At the r²SCAN+rVV10 level, the reaction N-[C4H8O]* + Ru(EtCp)(dmpd) → N-Ru(EtCp)* + [C4H8O]dmpd* (Ru(EtCp)(dmpd) = (2,4-dimethylpentadienyl)(ethylcyclopentadienyl)ruthenium) at a full inhibitor layer of butanal (bound by butanal → C4H8O*; 0.9 per nm²) on amorphous Si3N4 with 4.3 NH2 and 4.3 NH per nm² (1.16 nm² cell) (remark: not checked against measurements; crowded by its periodic images; from a constrained structure, not a true saddle; its edge-sharing tetrahedra may be unusually reactive; one patch of a glass that a learned potential made; the slab has a lower form) shows a barrier height measured from the adsorbed state of 6.51 eV. According to r²SCAN+rVV10, the etch step (*Ge)(*Si)SiCl2 + Cl(g) → (*Si)SiCl3 + *Ge• (Cl• breaking the Si-Ge back bond, from the Si side; once the site has reacted with 1 Cl2; Ge in place of one of the site's Si neighbours) on dimer-reconstructed Si(100)-(2×1) surface with each dimer atom capped by one Cl (1.18 nm² cell) (remark: this method missed its lab check on barriers; includes the strain of a crowded layer; semilocal DFT tends to lower or remove radicals' barriers) has a barrier height measured from the adsorbed state of 0.08 eV and a reverse barrier of 2.30 eV. According to r²SCAN+rVV10, the reaction SiH2(g) + CH3* → CH2(SiH3)* (insertion in a surface bond) at a surface C atom on otherwise H-covered 4H-SiC(000-1) (a neighbouring C bears H, 0.98 nm² cell) (remark: not checked against measurements) has a ΔE‡ (from the adsorbed state) of 0.75 eV and a reverse barrier of 2.66 eV. At the ωB97M-V//r²SCAN+rVV10 level, the reaction O-H* + SiH3Cl → O-SiH3* + HCl on methylated amorphous SiO2 with 2.8 Si-CH3/nm² and 1.4 OH/nm² (model of SiOCH) (1.45 nm² cell) (remark: r2SCAN+rVV10 missed its lab check on barriers; one patch of a glass that a learned potential made; the slab may have a lower form) shows a barrier height measured from the adsorbed state of 1.05 eV and an apparent activation energy relative to the separated reactants of 0.58 eV. At the HSE06-D3(BJ)//r²SCAN+rVV10 level, the etch step (*Si)SiCl3 + HCl(g) → *SiH + SiCl4(g) (HCl breaking the last Si-Si back bond; once the site has reacted with 2 HCl) on Si0.5Ge0.5(100)-(2×1) slab with every dimer atom bonded to a single Cl (1.22 nm² cell) (remark: r2SCAN+rVV10 missed its lab check on barriers; a higher saddle may lie on the way; a lower path may exist; includes the strain of a crowded layer; one random arrangement of the alloy) shows a barrier height measured from the adsorbed state of 1.98 eV, an E_TS relative to the separated reactants of 1.80 eV, a reverse activation energy from the adsorbed products of 3.58 eV and an E_a,overall (largest rise from any state to a later one, incl. desorption) of 1.98 eV. According to r²SCAN+rVV10, the ligand transfer F* + SiCl4 → Cl* + SiFCl3, which hands Cl to a top La atom (originally bonded to 9 F; already with 1 Cl in place of as many F) on LaF3(0001) facet (1.33 nm² cell) (remark: this method missed its lab check on barriers; other bonds change too; the barrier may be largely the molecule's release from another site) has a barrier height measured from the adsorbed state of 0.41 eV, an E_TS relative to the separated reactants of -0.24 eV, a reverse activation energy from the adsorbed products of 1.02 eV and an E_a,overall (largest rise from any state to a later one, incl. desorption) of 0.65 eV. According to RPBE//r²SCAN+rVV10, the reaction SiH3CH3(g) → SiH3* + CH3* (dissociative adsorption) at the two atoms of one dimer (bare Ge and bare Ge) on otherwise H-covered Ge(001)-2×1 (2.56 nm² cell) (remark: r2SCAN+rVV10 missed its lab check on barriers) has a ΔE‡ (from the adsorbed state) of 1.56 eV, a TS energy vs. separated reactants of 1.73 eV, a reverse barrier of 2.51 eV and a maximum uphill energy along the reaction pathway, from any state to any later one of 1.73 eV. At the r²SCAN+rVV10 level, the reaction P=O + NH3 → P(NH2)-OH of one molecule with one P=O bond in BPSG (Si28B6P4O75 model, Si:B:P = 14:3:2) (at one 1.45 Å bond picked as typical, with the attacked P bonded to O at 1.45, O at 1.56, O at 1.56 and O at 1.58 Å, and the double bond's O to 1 P) (remark: barely checked against measurements; the glass is a bond-switching model; other bonds change too; probably about 0.2 eV too low, to judge by coupled cluster on molecules; includes the molecule's move from another atom, where it may react more easily) shows an activation energy E_a from the lowest-energy pre-reaction state at the bond of 1.43 eV. According to optB88-vdW//r²SCAN+rVV10, the reaction MoCl5 → MoCl5* (between the inhibitors) at a full inhibitor layer of butylphosphonic acid (bound by BuPO3H2 → PC4H10O3* + H*; 3.8 per nm²) on bare TiSi2 (C54) (001) (1.57 nm² cell) (remark: not checked against measurements; the adsorbed precursor is ionized, so this holds only at about one per cell; the slab has a lower form; the top may be a constrained point on the way into the layer) has a barrier height measured from the adsorbed state of 0.34 eV. According to rev-vdW-DF2//r²SCAN+rVV10, the reaction Mo(NMe2)4 → C8H23MoN4* + H* (by C-H scission, on the surface's metal atoms; Mo(NMe2)4 = tetrakis(dimethylamido)molybdenum) at a full inhibitor layer of acetic acid (bound by AcOH → C2H3O2* + ½ H2; 5.6 per nm²) on clean (100) surface of TiN (1.78 nm² cell) (remark: not checked against measurements; from a constrained structure, not a true saddle; its electronic state is in doubt) has a barrier height measured from the adsorbed state of 3.45 eV. At the rev-vdW-DF2//r²SCAN+rVV10 level, the reaction OH* + Hthd → thd* + H2O (Hthd = 2,2,6,6-tetramethyl-3,5-heptanedione (enol)) on amorphous Al2O3 with 7.2×10¹⁴ OH/cm² (2.22 nm² cell) (remark: r2SCAN+rVV10 missed its lab check on barriers; one patch of a glass that a learned potential made; the slab has a lower form) shows a barrier height measured from the adsorbed state of 0.50 eV and an apparent activation energy relative to the separated reactants of -0.77 eV. According to ωB97M-V//r²SCAN+rVV10, the reaction imidazole → N2C3H3* + H* (by N-H scission) on amorphous HfO2 with 6.7×10¹⁴ OH/cm² (1.19 nm² cell) (remark: r2SCAN+rVV10 missed its lab check on barriers; one patch of a glass that a learned potential made) has a barrier height measured from the adsorbed state of 0.77 eV and an apparent activation energy relative to the separated reactants of -0.86 eV.